Calculated properties

PBEsol at r²SCAN's lattice run on cubic Y₂O₃ (Ia3̄), hafnium–hydrogen complex (Hf_Y–Hᵢ), charge 0, C1 symmetry, local vibrational mode: the highest of 3 finished: harmonic frequency = 1112 cm-1